First-principles data

BaTiO3/SrSnO3 heterojunction, strained to KTaO3 (001)
functional: a dielectric-dependent hybrid+SOC
remark: this method failed a lab check: barrier for electrons
electron barrier from BaTiO3 into SrSnO3: 0.381 eV

Si/Ge0.9375Sn0.0625 heterojunction, strained to Si0.21875Ge0.78125 (001)
functional: HSE06+SOC
electron barrier from Si into Ge0.9375Sn0.0625: 0.685 eV
hole barrier from Si into Ge0.9375Sn0.0625: -0.769 eV
theoretical energy gap of Si: 0.610 eV
theoretical energy gap of Ge0.9375Sn0.0625: 0.525 eV